Computed values

formula  system  theory  remark  Arrhenius activation energy of the gaseous product's desorption step, 250 °C [eV]  log10 of the desorption rate constant of the gaseous product in s⁻¹ at 250 °C
(101) face of α-cristobalite (SiO<sub>2</sub>) bearing 4.9 NH<sub>2</sub> groups per square nanometer  reaction NH2* + aniline → NHPh* + NH3, surface cell area 1.63 nm², p = 10 Pa  transition-state theory on rev-vdW-DF2//r²SCAN+rVV10  not checked against measurements; the slab has a lower form; the surface is metastable, as it has a lower form  0.28  12.4